DFT results

## Ti2AgAu (space group P2/m), 4 + 4 superlattice
PBEsol results
volume: 16.3 Å³/atom

## LaCePt8 (space group P4/mmm), 1 + 1 superlattice
LAK results
density of states within about 0.4 eV of the Fermi level: 1.471 states/eV per atom

## ZnSiO3 (space group R3c)
RPA@r2SCAN results
formation energy: -2.35 eV/atom
lab value: ZnSiO3 (phase not stated): formation enthalpy -294.6 kcal/mol (298 K)

## HfTi2CrC2N2 (space group Cm), 2/2 superlattice
MACE-MPA-0 (machine-learned potential) results
bulk modulus: 235 GPa